Crystal; System; Functional; Remark; Result
the reaction cyclo[CH(SiH3)CHCHCHCH]* → cyclo[CH(SiH2)CHCHCHCH]* + H* on Si/Ti-terminated Ti5Si3(0001); -; rev-vdW-DF2; "this method missed its lab check; the program warned about an electronic state; it probably has a faster way to split"; "intrinsic activation energy of the surface step, from the adsorbed reactant 0.36 eV; transition-state energy relative to the gas-phase reactant -2.31 eV"
m-hafnium oxide; Ni at an interstitial site, total magnetic moment 0 μB for q = +2 and 1 μB for q = +1; r²SCAN; -; "mass-weighted lattice relaxation ΔQ between the +2 and +1 charge states 2.06 amu^½ Å; largest shift in atomic position between the relaxed +2 and +1 charge states 0.13 angstrom"
a Si dangling bond (backed by two N and one O) with As in place of the Si near the interface of Si2N2O on Si(001); 3.4 Å into the amorphous Si2N2O from interface 2; r²SCAN; "one site in one model; one charge is only metastable; the same calculation in HSE06 missed its lab check"; thermodynamic charge-state transition energy (0/-1) from the top of the silicon valence band 1.76 eV
an extra Ni atom in amorphous La2Si2O7; Fermi level at mid-gap; r2SCAN+rVV10 on r2SCAN geometries; "not checked against measurements; a learned potential made the glass"; lowest-energy charge state 1 e
aqueous Si-Si cleavage reaction between HF and the SiF3-SiH2OH cluster model of silicon; associative pathway, 3 additional explicit waters, etchant concentration 1 mol/L; PBE0-D3(BJ)/SMD//B3LYP-D4; "this method missed its lab check; the change with temperature is unreliable"; log10 of the Eyring rate constant per bond (s⁻¹) at 80 °C and 1 M etchant -3.3
amorphous In-Zn mixed oxide with a molar In-to-Zn ratio of 1:5; "Zn atom (bonded to 4 O; 3.72 Å from the defect) at interstitial H (charge -1; as H on metal; nearest metals Zn at 1.7 Å, Zn at 1.7 Å, Zn at 2.1 Å, Zn at 2.6 Å and In at 3.1 Å)"; r²SCAN; "not checked against measurements; a learned potential made the glass; usually not the lowest form at this charge; without the cell's charged background, about 0.2 eV higher per unit of positive charge; with the core hole its sign may differ"; "initial-state contribution to the Zn 1s binding energy shift from the average over Zn atoms in the defect-free film 0.02 eV; Zn 1s binding energy shift without final-state effects, relative to the same atom in the absence of the defect 0.00 eV"
Mo at the Σ3 (112)[1-10] symmetric tilt grain boundary (coherent twin) in bcc W; substituting for W, 8.13 solute atoms per nm²; LAK + Landauer transport; "the same calculation in r2SCAN missed its lab check on pure metals' clean boundaries; the functionals differ widely on the added resistance; may not be converged"; "RA_doped − RA_clean 0.040 fΩ m²; specific resistance (resistance × area) 1.15 fΩ m²; electron reflection coefficient R (mean) 45.6 %; Landauer conductance per unit cross-sectional area 0.3977 ×10¹⁵ S/m²"
H loss from SiH3CH3* to give SiH2CH3* and H* on the Si-terminated (112) facet of tetragonal-phase MoSi2 already carrying 12.1 O adatoms per nm²; supercell area of 1.24 nm²; rev-vdW-DF2; "the layer has a lower arrangement that the search missed; the surface itself rearranges; may include a further rebuilding of the surface"; "Si-H separation at the saddle point for the dissociating bond 1.85 angstrom; absolute value of the transition-state imaginary frequency, frozen slab 491 cm⁻¹; net Bader charge on the adsorbate in the activated complex -0.23 e; ΔZPE‡ (forward) -0.09 eV"